| Crystal | Symmetry | System | Functional | Result |
|---|---|---|---|---|
| Zn4OTe3 | P-43m | -1.5% biaxial strain in the (001) plane | r²SCAN+SOC | strain energy per atom 2.388 meV per atom; mean in-plane stress σ∥ (positive = tensile) -1.113 GPa |
| Zn3HgW2O8 | P1 | +2.4% uniaxial strain along [001], other dimensions held | PET-MAD-S 1.6 (machine-learned potential) | strain energy per atom 1.997 meV per atom; longitudinal stress in uniaxial tension (+) or compression (−) 1.784 GPa |
| Sn₂Ge₃S₂Se₃ | R3m | -2.25% strain along [0001], no Poisson relaxation | MACE-MPA-0 (machine-learned potential) | strain energy per atom 0.838 meV per atom; longitudinal stress in uniaxial tension (+) or compression (−) -0.467 GPa |
| AlB₂N₃ | Imm2 | -1% (010) biaxial strain | LAK | strain energy per atom 3.657 meV per atom; mean in-plane stress σ∥ (positive = tensile) -7.141 GPa |